DFT results

formula; space group; case; functional; remark; theoretical energy gap [eV]; expt.
W3NbC4; P-6m2, No. 187; -; HSE; -; 0.00; -
RbNa2H3; Immm, No. 71; uniaxial strain ∥ [001]: -0.75%; r2SCAN0; -; 5.03; -
Fr3CsPt2H4; Amm2, No. 38; ε_biax = -1.5% in the (100) plane; HISS; -; 2.29; -
ordered In0.75Al0.25Sb0.5As0.5; C2, No. 5; under an applied pressure of 2 GPa; optB86b-vdW; -; 0.19; -
HfMo2O8; P-3m1; -; MVS; -; 4.07; -
AgCuGa2O4; P-6m2; at 3 GPa; r²SCAN; -; 0.68; -
AcScTeO6; P312, No. 149; uniaxial strain ∥ [0001]: +2%; HSE; -; 4.89; -
YZrCu2; Amm2; -; HISS; -; 0.00; -
Ga6AlP3Sb4; R3m, No. 160; -; r²SCAN; -; 0.00; -
Rb2AgAuTe2; P-6m2, No. 187; -; GGA-PBEsol; -; 0.00; -
NbWSiC3; P3m1, No. 156; -; HSE; -; 0.00; -
ZnHg2SSe2; Cmc21, No. 36; using the CdHg2SSe2 cell parameters; r²SCAN; doubtful: the gap is so narrow that the bands may be crossed or inverted; 0.05; -
Sc2NiZn; Fm-3m, No. 225; -; HISS; -; 0.00; -
ZnHfO3; R3c, No. 161; -; DFT-LDA; -; 3.51; -
Ga7NAs6; R3m, No. 160; using the Ga7NP6 cell parameters; GGA-PBEsol; -; 0.00; -
In2S3; Imm2; -1% uniaxial strain along [100]; PBEsol+D3(BJ); -; 0.68; unstrained In2S3 (I41/amd): band gap 1.96 eV